Simulation summary

1. low-density amorphous InGaZnO4 (5.24 g/cm³), O atom (bonded to 1 In and 3 Zn; 3.18 Å from the defect) at an O vacancy holding two H (charge +2; as one H on metal and a hydroxyl; the missing O was bonded to 2 In and 2 Zn; nearest metals Zn at 1.9 Å, Zn at 2.0 Å, In at 2.3 Å, In at 2.7 Å and Ga at 3.5 Å): LAK on r2SCAN geometries (remark: such values missed their lab check; a learned potential made the glass) ¹⁷O quadrupole coupling constant (C_Q) 2.43 MHz